Task: estimate the r2SCAN+rVV10 result for Sb3Te2S2 (#12).
Answer: mean Bader charge on antimony atoms 0.82 e, mean Bader charge on tellurium atoms -0.38 e and mean Bader charge on sulfur atoms -0.85 e

Task: estimate the DFT-r2SCAN result for ordered IrGe0.25Si0.75 (#6).
Answer: mean Bader charge on iridium atoms -1.12 e, mean Bader charge on germanium atoms 0.59 e and mean Bader charge on silicon atoms 1.30 e

Q: What does DFT-r2SCAN give for TlCaBiO4 (#74)?
A: The mean Bader charge on thallium atoms is 1.55 e, the mean Bader charge on calcium atoms is 1.59 e, the mean Bader charge on bismuth atoms is 1.89 e and the mean Bader charge on oxygen atoms is -1.26 e.

Task: estimate the r2SCAN+U result for CaCuO2 (#11).
Answer: mean Bader charge on calcium atoms 1.55 e, mean Bader charge on copper atoms 1.07 e and mean Bader charge on oxygen atoms -1.31 e

Task: estimate the r2SCAN+rVV10 result for Tl2PtAs2S6 (P-3).
Answer: mean Bader charge on thallium atoms 0.65 e, mean Bader charge on platinum atoms 0.55 e, mean Bader charge on arsenic atoms 0.81 e and mean Bader charge on sulfur atoms -0.57 e

Q: What does DFT-r2SCAN give for Rh4Zn3In (R-3m)?
A: The mean Bader charge on rhodium atoms is -0.53 e, the mean Bader charge on zinc atoms is 0.46 e and the mean Bader charge on indium atoms is 0.73 e.

Task: estimate the DFT-r2SCAN result for NaDyPd6O8 (#200).
Answer: mean Bader charge on sodium atoms 0.89 e, mean Bader charge on dysprosium atoms 2.18 e, mean Bader charge on palladium atoms 0.84 e and mean Bader charge on oxygen atoms -1.02 e

Q: What does DFT-r2SCAN give for TbMo6Se8 (#148)?
A: The mean Bader charge on terbium atoms is 1.92 e, the mean Bader charge on molybdenum atoms is 0.82 e and the mean Bader charge on selenium atoms is -0.85 e.

Q: What does DFT-r2SCAN give for Ta5Nb4Al (C2/m)?
A: The mean Bader charge on tantalum atoms is -0.08 e, the mean Bader charge on niobium atoms is 0.11 e and the mean Bader charge on aluminum atoms is -0.06 e.

Q: What does DFT-r2SCAN give for TmFe4B (#191)?
A: The mean Bader charge on thulium atoms is 1.56 e, the mean Bader charge on iron atoms is -0.18 e and the mean Bader charge on boron atoms is -0.85 e.

Q: What does r2SCAN+rVV10 give for Se2Br2 (Aea2)?
A: The mean Bader charge on selenium atoms is 0.22 e and the mean Bader charge on bromine atoms is -0.22 e.

Task: estimate the r2SCAN+rVV10 result for ZrBi (#129).
Answer: mean Bader charge on zirconium atoms 1.18 e and mean Bader charge on bismuth atoms -1.18 e

Q: What does DFT-r2SCAN give for Ba5Ga3 (I4/mcm)?
A: The mean Bader charge on barium atoms is 0.98 e and the mean Bader charge on gallium atoms is -1.63 e.

Task: estimate the DFT-r2SCAN result for Ca2SnBiN (#123).
Answer: mean Bader charge on calcium atoms 1.42 e, mean Bader charge on tin atoms 0.26 e, mean Bader charge on bismuth atoms -1.35 e and mean Bader charge on nitrogen atoms -1.74 e

Q: What does DFT-r2SCAN give for La3MgCu3 (Cmcm)?
A: The mean Bader charge on lanthanum atoms is 1.05 e, the mean Bader charge on magnesium atoms is 0.88 e and the mean Bader charge on copper atoms is -1.35 e.

Task: estimate the DFT-r2SCAN result for HfTiSi2O8 (#119).
Answer: mean Bader charge on hafnium atoms 2.80 e, mean Bader charge on titanium atoms 2.42 e, mean Bader charge on silicon atoms 3.32 e and mean Bader charge on oxygen atoms -1.48 e